Calculated properties

Task: estimate the harmonic transition-state theory on r2SCAN+rVV10//rev-vdW-DF2 result for SiBr2(ads) → SiBr(ads) + Br(ads) on the Mo(111) surface (remark: the same calculation in rev-vdW-DF2 missed its lab check on barriers; a reactant or product has no intact minimum; further bonds break past the saddle).
Answer: log10 of the forward rate constant in s⁻¹ (200 °C) 12.0, log10 of the forward rate constant in s⁻¹ (300 °C) 12.1, log10 of the forward rate constant in s⁻¹ (400 °C) 12.2 and log10 of the reaction probability per collision from the gas (300 °C) 0.0

Q: What does harmonic transition-state theory on RPBE//rev-vdW-DF2 give for the reaction Rh(C2H4)2(Cp)* → Rh(cyclo[CCHCHCHCH])(C2H4)2* + H* on Si-terminated MnP-type RhSi(011) (axes b < a < c) (remark: the reactant is unbound in this method, so this means little)?
A: The log10 of the forward rate constant in s⁻¹ (200 °C) is 7.5, the log10 of the forward rate constant in s⁻¹ (300 °C) is 8.4 and the log10 of the forward rate constant in s⁻¹ (400 °C) is 9.1.

Q: What does harmonic transition-state theory on r2SCAN+rVV10//rev-vdW-DF2 give for the loss of one Cl atom from adsorbed SiHCl3 to the Co/Si-terminated CoSi2(110) surface, leaving SiHCl2* and Cl* (remark: the same calculation in rev-vdW-DF2 missed its lab check on barriers; it probably has a faster way to split)?
A: The log10 of the forward rate constant in s⁻¹ (200 °C) is 9.2, the log10 of the forward rate constant in s⁻¹ (300 °C) is 9.7, the log10 of the forward rate constant in s⁻¹ (400 °C) is 10.1, the log10 of the backward rate constant in s⁻¹ (300 °C, per site at unit coverages) is 0.3 and the log10 of the reaction probability per collision from the gas (300 °C) is -2.6.

Task: estimate the harmonic transition-state theory on RPBE//rev-vdW-DF2 result for the reaction CH3CH2CH3* → CH3CH2CH2* + H* on Al-terminated γ-TiAl(110) (remark: the reactant is unbound in this method, so this means little).
Answer: log10 of the forward rate constant in s⁻¹ (200 °C) -4.9, log10 of the forward rate constant in s⁻¹ (300 °C) -2.0 and log10 of the forward rate constant in s⁻¹ (400 °C) 0.1

Q: What does harmonic transition-state theory on r2SCAN+rVV10//rev-vdW-DF2 give for H loss from CH2NH2* to give CHNH2* and H* on the Si-terminated (10-11) facet of hexagonal-phase MoSi2 (remark: the same calculation in rev-vdW-DF2 missed its lab check on barriers; the surface itself rearranges)?
A: The log10 of the forward rate constant in s⁻¹ (200 °C) is 5.2, the log10 of the forward rate constant in s⁻¹ (300 °C) is 6.6 and the log10 of the forward rate constant in s⁻¹ (400 °C) is 7.5.

Q: What does harmonic transition-state theory on RPBE//rev-vdW-DF2 give for the reaction CH2CN* + O* → CHCN* + OH* on the Co(0001) surface?
A: The log10 of the forward rate constant in s⁻¹ (200 °C, per site at unit coverages) is 0.6, the log10 of the forward rate constant in s⁻¹ (300 °C, per site at unit coverages) is 2.7, the log10 of the forward rate constant in s⁻¹ (400 °C, per site at unit coverages) is 4.2 and the log10 of the backward rate constant in s⁻¹ (300 °C, per site at unit coverages) is 7.0.

Q: What does harmonic transition-state theory on RPBE//rev-vdW-DF2 give for CH3CH2C(ads) → CH3CHC(ads) + H(ads) on the Pt(111) surface?
A: The log10 of the forward rate constant in s⁻¹ (200 °C) is 1.2, the log10 of the forward rate constant in s⁻¹ (300 °C) is 3.3, the log10 of the forward rate constant in s⁻¹ (400 °C) is 4.7 and the log10 of the backward rate constant in s⁻¹ (300 °C, per site at unit coverages) is 6.3.

Q: What does harmonic transition-state theory on r2SCAN+rVV10//rev-vdW-DF2 give for CNH* → CN* + H* on the Al-terminated RuAl(100) surface (remark: the same calculation in rev-vdW-DF2 missed its lab check on barriers; a much lower path may exist)?
A: The log10 of the forward rate constant in s⁻¹ (200 °C) is 0.9, the log10 of the forward rate constant in s⁻¹ (300 °C) is 3.2, the log10 of the forward rate constant in s⁻¹ (400 °C) is 4.8 and the log10 of the backward rate constant in s⁻¹ (300 °C, per site at unit coverages) is -1.0.